We ran SCAN on Al4GaAs5 in I-4m2, #119 and found that its hole mass (harmonic mean over directions) is 0.232 m_e.
When V6Cr5In in Immm is calculated with DFT (PBEsol), the volume is 12.7 Å³/atom.
We ran r2SCAN meta-GGA on Hf4BP3 in Pm-3m, #221 (6 GPa) and found that its computed band gap is 0.00 eV.
When ZrWNbC3 in P3m1 is calculated with r2SCAN meta-GGA, the density of states within about 0.2 eV of the Fermi level is 0.344 states/eV per atom.